Computed values

amorphous In-Ga-Zn-O (In:Ga:Zn = 2:1:2), O atom (bonded to 1 In and 2 Ga; 3.67 Å from the defect) at interstitial H (charge -1; as a hydroxyl; nearest metals In at 2.6 Å, In at 2.7 Å, Ga at 2.7 Å, In at 2.8 Å and In at 3.0 Å)
functional: r2SCAN
remark: such values missed their lab check; a learned potential made the glass; it may ionize in a larger cell; metals trap two of the electrons, and in HSE06 such forms are almost never as stable as charge +1; includes a lasting rearrangement of the glass
electric quadrupole coupling constant C_Q of the O-17 nucleus: 5.25 MHz
η (EFG): 0.64

amorphous In-Ga-Zn-O (In:Ga:Zn = 3:2:1), O atom (bonded to 3 In and 1 Ga at 1.85 to 2.41 Å), no defects, quench #4
functional: HSE06 on r²SCAN geometries
remark: such values missed their lab check; a learned potential made the glass
electric quadrupole coupling constant C_Q of the O-17 nucleus: 2.67 MHz

amorphous In-Ga-Zn-O (In:Ga:Zn = 1:3:6), O atom (bonded to 1 In, 2 Ga and 1 Zn; 3.20 Å from the defect) at an O vacancy holding one H (charge -1; as H on metal; the missing O was bonded to 2 Ga and 2 Zn; nearest metals Zn at 1.8 Å, Zn at 2.2 Å, Ga at 2.7 Å, Ga at 3.1 Å and Ga at 3.4 Å)
functional: HSE06 on r²SCAN geometries
remark: such values missed their lab check; a learned potential made the glass; it may ionize in a larger cell; metals trap two of the electrons, and in HSE06 such forms are almost never as stable as charge +1
electric quadrupole coupling constant C_Q of the O-17 nucleus: -2.35 MHz

amorphous In-Zn oxide (In:Zn = 5:1), O atom (bonded to 3 In and 1 Zn; 3.11 Å from the defect) at an O vacancy with one H 2.8 Å away (charge -1; as H on metal; the missing O was bonded to 3 In; the metals nearest to the vacant site are In at 1.5 Å, In at 1.9 Å, In at 2.3 Å, In at 2.8 Å and In at 3.4 Å)
functional: r2SCAN
remark: such values missed their lab check; a learned potential made the glass; metals trap two of the electrons, and in HSE06 such forms are almost never as stable as charge +1
electric quadrupole coupling constant C_Q of the O-17 nucleus: 5.12 MHz
η (EFG): 0.25

amorphous InGaO_x (In/Ga = 1/5), O atom (bonded to 1 In and 2 Ga; 3.99 Å from the defect) at an O vacancy (charge +2; the missing O was bonded to 3 Ga; nearest metals Ga at 1.8 Å, Ga at 1.9 Å, Ga at 3.3 Å, Ga at 3.5 Å and Ga at 3.6 Å)
functional: HSE06 on r²SCAN geometries
remark: such values missed their lab check; a learned potential made the glass; includes a lasting rearrangement of the glass
electric quadrupole coupling constant C_Q of the O-17 nucleus: 5.64 MHz

melt-quenched amorphous InGaZnO4 (quench rate 3 K/ps), O atom (bonded to 2 In and 2 Zn; 3.15 Å from the defect) at an O vacancy (charge +2; the missing O was bonded to 1 In and 1 Ga; nearest metals In at 2.3 Å, Zn at 2.9 Å, Ga at 3.1 Å, In at 3.2 Å and In at 3.3 Å)
functional: r2SCAN
remark: such values missed their lab check; a learned potential made the glass; includes a lasting rearrangement of the glass
electric quadrupole coupling constant C_Q of the O-17 nucleus: -2.32 MHz
η (EFG): 0.32

amorphous GaZnO_x (Ga/Zn = 5/1), O atom (bonded to 3 Ga and 1 Zn; 3.45 Å from the defect) at interstitial H (charge +1; as a hydroxyl; nearest metals Ga at 2.4 Å, Zn at 2.5 Å, Zn at 2.5 Å, Ga at 2.6 Å and Ga at 2.8 Å)
functional: LAK on r²SCAN geometries
remark: such values missed their lab check; a learned potential made the glass
electric quadrupole coupling constant C_Q of the O-17 nucleus: -2.66 MHz

amorphous InGaO_x (In/Ga = 1/1), O atom (bonded to 1 In and 2 Ga; 3.35 Å from the defect) at an O vacancy (charge 0; the missing O was bonded to 2 In and 1 Ga; nearest metals Ga at 1.6 Å, In at 2.0 Å, In at 2.3 Å, In at 3.6 Å and In at 3.7 Å)
functional: r2SCAN
remark: such values missed their lab check; a learned potential made the glass
electric quadrupole coupling constant C_Q of the O-17 nucleus: 5.04 MHz
η (EFG): 0.42

amorphous In-Ga-Zn-O (In:Ga:Zn = 3:1:1), O atom (bonded to 3 In and 1 Ga; 3.00 Å from the defect) at an O vacancy holding one H (charge +1; as H on metal; the missing O was bonded to 3 In; nearest metals In at 2.0 Å, In at 2.1 Å, In at 2.3 Å, Zn at 2.8 Å and Ga at 3.3 Å)
functional: r2SCAN
remark: such values missed their lab check; a learned potential made the glass; includes a lasting rearrangement of the glass
electric quadrupole coupling constant C_Q of the O-17 nucleus: -3.76 MHz
η (EFG): 0.40

amorphous In-Ga oxide (In:Ga = 3:1), O atom (bonded to 4 In; 2.72 Å from the defect) at interstitial H (charge -1; as a hydroxyl; nearest metals In at 2.5 Å, In at 2.5 Å, In at 2.8 Å, In at 3.0 Å and In at 3.3 Å)
functional: HSE06 on r²SCAN geometries
remark: such values missed their lab check; a learned potential made the glass; it may ionize in a larger cell; metals trap two of the electrons, and in HSE06 such forms are almost never as stable as charge +1; includes a lasting rearrangement of the glass
electric quadrupole coupling constant C_Q of the O-17 nucleus: -1.91 MHz

amorphous In-Ga-Zn oxide (In:Ga:Zn = 1:1:2), O atom (bonded to 2 Ga and 1 Zn; 3.30 Å from the defect) at an O vacancy (charge +2; the missing O was bonded to 2 In and 1 Ga; nearest metals In at 2.3 Å, In at 2.3 Å, Ga at 3.2 Å, Ga at 3.3 Å and Ga at 3.3 Å)
functional: HSE06 on r²SCAN geometries
remark: such values missed their lab check; a learned potential made the glass; includes a lasting rearrangement of the glass
electric quadrupole coupling constant C_Q of the O-17 nucleus: 5.90 MHz

amorphous In-Zn oxide (In:Zn = 1:5), O atom (bonded to 4 Zn; 3.64 Å from the defect) at interstitial H (charge -1; as a hydroxyl; nearest metals Zn at 2.4 Å, Zn at 2.4 Å, Zn at 2.6 Å, Zn at 2.8 Å and In at 2.9 Å)
functional: HSE06 on r²SCAN geometries
remark: such values missed their lab check; a learned potential made the glass; it may ionize in a larger cell; metals trap two of the electrons, and in HSE06 such forms are almost never as stable as charge +1
electric quadrupole coupling constant C_Q of the O-17 nucleus: -3.96 MHz